Within DFT-PBEsol, gamma-Li3BN2 is found to have an εs of 13.

Within DFT-PBE, V6AlSiC4 [P-6m2] is found to have an electronic density of states near the Fermi level (within about 0.4 eV) of 0.587 states/eV per atom.

Within DFT-PBEsol, Li4BaSe2I2 [P4/mmm] is found to have a density ρ of 3.659 g/cm^3, an average nearest-neighbor distance of 2.731 Å, a unit-cell parameter a of 4.793 Å, a c lattice constant of 11.40 Å and an average distance from the Ba site to its 6 nearest neighbors of 3.301 Å.

Within PBE0+D4, Cd4Zn2S5Te [P3m1] (at 0.5 GPa) is found to have a calculated band gap Eg of 1.8 eV.